Calculated properties

* dissociative electron capture by gaseous TaCl3I to give TaCl3 + I⁻: r2SCAN-D4//ωB97X-D3(BJ) (remark: not checked against measurements; a ground state's spin is unsure) thermodynamic energy threshold E_thr at 0 K -0.01 eV
* free pair of neutral silicon and palladium atoms, pair energy minus the sum of the isolated-atom energies, lowest state found: scalar-relativistic LDA (remark: not checked against measurements) potential energy of interaction with the atoms 1.1 Å apart 57.06 eV, potential energy of interaction with the atoms 1.2 Å apart 33.64 eV, potential energy of interaction with the atoms 1.3 Å apart 19.03 eV, potential energy of interaction with the atoms 1.4 Å apart 9.791 eV, potential energy of interaction with the atoms 1.5 Å apart 3.949 eV, potential energy of interaction with the atoms 1.6 Å apart 0.256 eV
* hydrogenated a-SiCN containing 39 atom % H (Si36N22C28H54 supercell), reaction Si-H + HCl → Si-Cl + H2 of one molecule with one Si-H bond, at one 1.5 Å bond picked for a low product, with the attacked Si bonded to 1 H, 1 N and 2 C, and the leaving H to 1 Si, at the transition state: r2SCAN+rVV10 (remark: the glass is a bond-switching model) ν_imag (rest of the glass frozen) 525 1/cm, Si–H distance for the scissile bond (attacked to departing atom) 1.84 Å, distance between the attacked Si and the Cl of the molecule 3.06 Å, distance between the Cl of the molecule and the transferred H 1.86 Å, internuclear distance r between the leaving and transferred H atoms 0.83 Å
* gaseous phenol, O atom (bonded to H and C), isolated molecular species: PBEsol ΔSCF on r2SCAN+rVV10 geometries binding energy Eb of the oxygen 1s level with respect to the vacuum level on a scale anchored to one measured peak 539.38 eV, O 1s binding energy shift relative to O bonded to 2 H in gas-phase H2O -0.52 eV